{"formula": "zirconium(IV) selenide (ZrSe2)", "sg": "P63mc", "case": "p-type transport", "xc": "r2SCAN + spin-orbit coupling", "remark": "The undoped crystal's own electrons and holes change the coefficient by 10 μV/K or more up to 10¹⁸ per cm³ at 600 K and up to 10¹⁹ at 900 K, and the second set's often at heavier doping and lower temperature too. Those values hang on the gap, and on giving electrons and holes the same relaxation time. r2SCAN usually makes a gap too narrow. HSE06 gives these bands a gap of 0.92 eV", "(PF/τ)_max (300 K) [×10¹⁰ W/(m K² s)]": 8.3, "(PF/τ)_max (600 K) [×10¹⁰ W/(m K² s)]": 22, "(PF/τ)_max (900 K) [×10¹⁰ W/(m K² s)]": 36}
{"formula": "BaPtIn2", "sg": "Cmcm", "xc": "PBEsol + spin-orbit coupling", "temperature coefficient of resistivity at 300 K [% per K]": 0.34, "electrical resistivity at 77 K [μΩ·cm]": 6.4, "ρ_wire (8 nm, 300 K, best of three axes) [μΩ·cm]": 53, "electronic mean free path λ at T = 300 K weighted by contribution to the current [nm]": 7.8, "Drude relaxation time at 300 K [fs]": 12, "Wiedemann–Franz electronic thermal conductivity at 300 K [W m⁻¹ K⁻¹]": 25}
{"formula": "BaGd2O4", "sg": "Pnma", "xc": "DFT (PBEsol)", "clamped-ion dielectric permittivity ε(∞)": 4.73, "ionic contribution to the dielectric constant": 17.3, "RI": 2.17, "optical birefringence": 0.051, "R (below E_g)": 0.137, "electronic dipole polarizability [Å³ per formula unit]": 14.6}
{"formula": "SrSnGeO5", "sg": "C2/c", "case": "holes", "xc": "r2SCAN + spin-orbit coupling", "S (900 K, doping 1e+18 cm⁻³) [uV/K]": 792, "S (900 K, doping 1e+19 cm⁻³) [uV/K]": 594, "S (900 K, doping 1e+20 cm⁻³) [uV/K]": 395, "S (900 K, doping 1e+21 cm⁻³) [uV/K]": 193}